| Formula | Space group | Case | Functional | Result |
|---|---|---|---|---|
| (21-33) twin boundary in WC-type WC | - | - | r²SCAN | minimum C-C distance 1.54 Å; shortest C-W contact 2.11 Å; minimum W-W distance 2.61 Å |
| Σ19 (331)[1-10] symmetric tilt grain boundary in rock-salt TaC | - | - | r²SCAN | minimum C-C distance 1.47 Å; shortest C-Ta contact 2.12 Å; minimum Ta-Ta distance 2.95 Å |
| Σ3 (22-1)/(001)[1-10] asymmetric tilt grain boundary in rock-salt TiC | - | - | r²SCAN | minimum C-C distance 1.39 Å; shortest C-Ti contact 2.02 Å; minimum Ti-Ti distance 2.89 Å |
| C | #227 | in shear on (110) along [001], other stresses relaxed | r²SCAN | minimum C–C distance at maximum stress among atoms that are neighbors in the unstrained crystal 1.45 Å; max. C-C interatomic distance at max. stress (zero-strain neighbor list) 1.78 Å |